First-principles data

Within r²SCAN+rVV10//rev-vdW-DF2, CHCCHCCCHCHO* → CHCCHCCCHCO* + H* on Ru(10-11) (remark: not checked against measurements) is found to have a reaction energy (each species adsorbed separately) of -0.70 eV.